Crystal & System & Method & Remark & min E$_{seg}$ vs. substitutional solute in bulk RhAl (E$_{seg}$ < 0: segregation favored) [eV] \\
\hline
Mg substituting for Rh at the Σ3 (112)[1$\bar{1}$0] symmetric tilt grain boundary in RhAl with the CsCl structure & solute coverage of one atom per 0.87 nm² & RPBE & not checked against measurements & -1.03 \\